Calculated properties

Compound & System & Method & Hirshfeld charge of the gallium atom [e] & Hirshfeld partial charge on each Me ligand [e] & HPA charge on N(SiMe₃)₂ [e] & Hirshfeld Nα − Nβ for the Ga atom & Hirshfeld ρs per Me ligand & Hirshfeld spin population on the bis(trimethylsilyl)amido ligand \\
\hline
gaseous GaMe2(hmds)⁻ & doublet, anion of: (bis(trimethylsilyl)amido)dimethylgallium & ωB97X-D3(BJ) & 0.21 & -0.30 & -0.61 & 0.62 & 0.09 & 0.19 \\